| compound | space group | system | theory | density of states N(E) averaged over approximately E$_{F}$ ± 0.2 eV [states/eV per atom] |
|---|---|---|---|---|
| tetragonal Al$_{3}$NiCoRu | P4mm | - | LDA | 0.401 |
| BaCa2MgO | P4/mmm | on the lattice of BaSr2MgO | r2SCAN | 0.614 |